First-principles data

At the HSE level, hexagonal AlS in P6_3mc (cell parameters taken from GaS) shows a theoretical Eg of 2.0 eV.

At the PBEsol+SOC level, a two-dimensional (2D) nanosheet of ordered In0.5Ga0.5S (in-plane εxx = εyy = -1.5%) (remark: doubtful) shows an ionisation energy of 6.6 eV.

At the GGA-PBE level, orthorhombic NaFeF3 in Cmcm (nonmagnetic calculation) shows a theoretical minimum direct energy gap of 0.746 eV.

At the r²SCAN level, trigonal In5GaN6 in P31m (remark: doubtful: the gap is so narrow that the bands may be inverted) shows a mh* (harmonic average over directions) of 0.126 m_e.

According to r²SCAN, orthorhombic ordered Hf0.25Ti0.75O2 in Immm ([010] axis strained uniaxially by +0.75%) has a mh* (harmonic average over directions) of 2.761 m_e.

According to GGA-PBEsol, LiPt6Pd in P4/mmm has a heat of formation of -0.2 eV per atom.

At the r²SCAN level, orthorhombic AlB3N2As2 in Pmm2 shows a theoretical minimum direct energy gap of 1.155 eV.

At the PBE+D4 level, a two-dimensional (2D) nanosheet of Bi2Te3 (in-plane εxx = εyy = +2.25%) shows a theoretical Eg of 0.8 eV.

At the SevenNet-0 (machine-learned potential) level, orthorhombic GeOHCl in Pmm2 shows an atomic volume of 15 Å³ per atom.

According to SCC-DFTB+LJ (tight binding), a two-dimensional (2D) nanosheet of C (in-plane εxx = εyy = -1.6%) (remark: without LO-TO splitting) has an ω_max(Γ) of 1895 cm^-1.

At the GGA-PBEsol level, rhombohedral HfZrCSe in R3m ((0001) biaxial strain, ε = -2.4%) (remark: doubtful: the smearing may have much effect on the result) shows a DOS at the Fermi level of 0.324 states/eV per atom.

According to GGA-PBE, tetragonal RuRhAl2 in P4/mmm ([110] axis strained uniaxially by +2%) has a length of lattice vector a of 3.025 Å, a unit-cell parameter c of 5.971 Å, a ρ of 7.843 g/cm^3, a nearest-neighbor distance averaged over all atoms of 2.576 Å, a shortest Rh–X distance (X in the first shell) of 2.609 Å and a longest center-to-vertex distance in the Rh coordination polyhedron of 2.651 Å.

According to PBE+D3(BJ), FeS in P4/nmm (+0.8% biaxial strain in the (001) plane) has a lowest q = 0 optical phonon frequency ν_opt (minus sign if imaginary) of 252.3 cm^-1.

At the GGA-PBEsol level, rhombohedral Ca3BN2Br3 in R32 ((0001) biaxial strain, ε = +3%) shows a mh* (harmonic average over directions) of 3.230 m_e, a strain-induced change in total energy of 5.885 meV per atom and a mean in-plane stress (negative in compression) of 1.316 GPa.

According to GGA-PBE, tetragonal ordered AlP0.6As0.4 in I-4m2 has a polycrystalline transverse sound velocity of 3.922 km/s and an elastic Debye temperature θD of 463.9 K.

According to optB88-vdW, CuAu-type In0.5Ga0.5As has a stiffness matrix element C44 of 36.40 GPa, a Poisson's ratio (Voigt–Reuss–Hill average) of 0.270, a HV (empirical estimate) of 4.344 GPa, a polycrystalline longitudinal sound velocity of 4.206 km/s, a polycrystalline transverse sound velocity of 2.361 km/s and an elastic Debye temperature θD of 261.1 K.

At the GGA-PBEsol level, trigonal Zr4Al2CN in P-3m1 ([11-20] axis strained uniaxially by -3%) shows an atomic volume of 16 Å³ per atom.

At the GGA-PBE level, tetragonal Hf2VN3 in I4/mmm shows a ρ of 11.32 g/cm^3, a nearest-neighbor distance averaged over all atoms of 2.164 Å, a length of lattice vector a of 3.139 Å, a unit-cell parameter c of 13.40 Å and a V-site bond length averaged over the 6 nearest neighbours of 2.226 Å.

At the r²SCAN level, hexagonal YAgGe in P-62m (-3% axial strain along [11-20] at fixed cross-section) shows a theoretical Eg of 0.0 eV.

According to PET-OMat-S (machine-learned potential), cubic VPd2Pb in Fm-3m (remark: not the ground state) has a heat of formation of 0.0 eV per atom.

At the vdW-DF-cx level, monoclinic Pt3NiGe2Si2 in Pm shows a DOS within ~0.2 eV of EF of 0.287 states/eV per atom.

According to SevenNet-l3i5 (machine-learned potential), tetragonal Hf2Ni in I4/mcm has a heat of formation of -0.4 eV per atom.

At the HSE level, tetragonal Co6Zn2BN in P4/mmm shows a theoretical Eg of 0.0 eV.

According to GGA-PBE, AgCu2Sb in P3m1 (-0.75% uniaxial strain along [11-20]) has a length of lattice vector a of 4.357 Å, a unit-cell parameter c of 12.97 Å, a ρ of 8.386 g/cm^3, a nearest-neighbor distance averaged over all atoms of 2.631 Å, a shortest Ag–X distance (X in the first shell) of 2.530 Å and a longest center-to-vertex distance in the Ag coordination polyhedron of 3.308 Å.